With RPBE, we obtain for the NiPt₂Sn₆ (011̄1) surface [P3̄m1] a RPBE-calculated carbon adsorption energy ΔE_C* of 4.01 eV, a ΔE_ads(CH₃) at the RPBE level of 0.85 eV and a RPBE adsorption energy difference ΔE_C − ΔE_CH₃ of 3.16 eV.